An O atom (neighbours Ga at 1.79 Å (which has 4 O), Ga at 1.85 Å (3 O), Zn at 1.95 Å (4 O); 3.06 Å from the defect) at an O vacancy holding one H (charge 0; as H on metal; the missing O was bonded to 1 Ga and 2 Zn; nearest metals Zn at 1.8 Å, Ga at 1.9 Å, Zn at 2.0 Å, Zn at 2.7 Å and Zn at 3.3 Å) in amorphous InGaZnO4 was studied in LAK on r2SCAN geometries (remark: a learned potential made the glass; it may ionize in a larger cell; this form is never the stable one in HSE06), where its s-orbital spin population in the atom's PAW sphere equals 0.009 electrons and its α minus β p-electron population in the atom's PAW sphere equals 0.039 electrons.